Compound & Space group & System & Functional & Result \\
\hline
tetragonal TiMoRu3Ir3 & P4mm & with the lattice vectors of TiMoRu3Ni3 & rSCAN & D(E) averaged from about 0.2 eV below to about 0.2 eV above EF 0.684 states/eV per atom \\
monoclinic WMo2VTe8 & Pm & ε_biax = -1% in the (001) plane & PBE+D3(BJ) & distance from Te to its farthest first-shell neighbor 2.799 Å; εzz (z normal to the (001) plane) 0.832 % \\